Simulation summary

formula  symmetry  case  method  substitutional energy [eV]
hafnium titanium germanide (Hf$_{3}$Ti$_{2}$Ge$_{3}$)  P6$_{3}$/mcm, hexagonal  Ga$_{\mathrm{Ge}}$, 1 in every 12 substituted  HSE06  0.6